First-principles data

According to r2SCAN meta-GGA, ScRh3B2 (P6/mmm) (+1.5% shear strain between [0001] and [1-100]) has a density of states N(E) averaged over approximately EF ± 0.2 eV of 0.392 states/eV per atom, an elastic strain energy of 0.995 meV/atom and a τ of 1.696 GPa.
According to r2SCAN meta-GGA, InGa5PAs5 (P3m1, trigonal) has a theoretical lowest direct band-gap energy E_dir of 0.579 eV.
At the PET-MAD-S 1.6 (machine-learned potential) level, Cs2Cu2Cl2IBr (Amm2, orthorhombic) (+3% strain applied along the [001] axis) shows a volume of 32 Å³ per atom.
According to DFT-LDA, Rb2CaCl2I2 (I4/mmm) has a Debye temperature from elastic constants of 164.9 K.
In the lab, unstrained BeSe (F-43m) shows a band gap of 4.2 eV. At the DFT-LDA level, zinc blende BeSe (biaxially strained by +0.5% in the (001) plane) shows a theoretical band gap of 2.3 eV.
At the BEEF-vdW level, LaGaOSeS (P21/m) (remark: doubtful) shows a hole eff. mass (directional harmonic avg.) of 2.231 m₀.
According to DFT-LDA, CsNa2InCl6 (R3, rhombohedral) (remark: doubtful) has a hole eff. mass (directional harmonic avg.) of 2.205 m₀.
At the WC level, ZrTe (P-6m2, hexagonal) (-1.5% strain applied along the [11-20] axis) (remark: without LO-TO splitting) shows a highest Γ-point phonon frequency of 204 cm⁻¹.